First-principles data

When RuCl2(CO)2 on Ru(0001) with 4.9 preadsorbed I atoms per nm² (slab cell with a surface area of 1.02 nm²) is calculated with RPBE//rev-vdW-DF2 (remark: the same calculation in rev-vdW-DF2 missed its lab check on clean surfaces), the formation energy (against Ru(s), CH4(g), H2O(g), HCl(g) and H2(g)) is 4.04 eV.
When Cl_i in a-InGaZnO4 (site with chloride when q = -1, Cl–In and Cl–Zn bond lengths 2.64 and 2.64 Å respectively, n-type limit with EF at the CBM, vs. 1/2 Cl2) is calculated with HSE06 (relaxed in HSE06) (remark: a learned potential made the glass; not checked against measurements; one site in one model), the formation energy (charge -1) is -1.53 eV.
We ran rev-vdW-DF2 on atomic O adsorbed on Mo(110) precovered with 5.3 C per nm² (1.12 nm² cell) (remark: this method missed its lab check on clean surfaces; the surface itself rearranges; the layer rearranges into a lower form than its reference) and found that its formation energy (against H2O(g) and H2(g)) is -2.05 eV and its change in adsorption energy from the clean surface (positive if weaker) is -0.23 eV.
When CH3C(C)C adsorbed on Rh(111) is calculated with r²SCAN+rVV10//rev-vdW-DF2 (remark: the same calculation in rev-vdW-DF2 missed its lab check; the slab's lower magnetic state isn't used), the formation energy (against CH4(g) and H2(g)) is 4.50 eV.